DFT-PBEsol run on MnFe2Ni3 (space group Pmmm), (110) surface, 4.0 Å film finished: net moment = 1.88 μB/atom
DFT-PBE run on Co2Si (space group Pnma), (100) surface, 9.8 Å film finished: net moment = 0.44 μB/atom